DFT-HSE06 gives CsCu3S2 in P-3m1 a calculated widest gap near the Fermi level of 2.854 eV and a calculated gap between filled and empty levels of 2.854 eV.